Computed values

Compound  Case  Functional  Remark  Lowest principal static permittivity  Middle principal static permittivity  Highest principal static permittivity
BaTiO3/CaTiO3 superlattice (perovskite structure, (111) orientation)  3 and 1 cation planes in turn, stress-free, space group P1, pseudocubic axes a ≤ b ≤ c, single domain at 0 K and fixed strain  LDA  the same calculation in r2SCAN+rVV10 missed its lab check; the cell is polar, so this may be a frozen ferroelectric's response  31.8  159  232
MgO/ZnO superlattice (rock salt, (110) orientation)  2 and 2 cation planes in turn, stress-free, space group Pmmn, pseudocubic axes a ≤ b, single domain at 0 K and fixed strain  PBEsol  not checked against measurements; r2SCAN+rVV10 misses the rise in permittivity seen in real (Be,Mg)O films  14.9  16.0  18.0
Ruddlesden-Popper Sr5Zr4O13  stress-free, space group Cmc21, the ideal Ruddlesden-Popper cell's axes a ≤ b, single domain at 0 K and fixed strain  PBEsol  not checked against measurements; the cell is polar, so this may be a frozen ferroelectric's response  24.7  31.6  36.3
Ce-substituted perovskite CaTiO3 (1 Ce on Ti sites per 8 formula units)  stress-free, space group P1, pseudocubic axes a ≤ b ≤ c, single domain at 0 K and fixed strain  LDA  the same calculation in r2SCAN+rVV10 missed its lab check; the cell is polar, so this may be a frozen ferroelectric's response; r2SCAN+rVV10 overestimates undoped CaTiO3's permittivity  55.5  67.7  79.7
perovskite CaTiO3:Na,Nb (2 Na_Ca + 2 Nb_Ti per 8 f.u.)  one quasi-random cell, stress-free, space group P1, pseudocubic axes a ≤ b ≤ c, single domain at 0 K and fixed strain  LDA  the same calculation in r2SCAN+rVV10 missed its lab check; the perovskite cell's tilts and polarity may come from its cation order; the cell is polar, so this may be a frozen ferroelectric's response; r2SCAN+rVV10 overestimates undoped CaTiO3's permittivity  69.6  121  158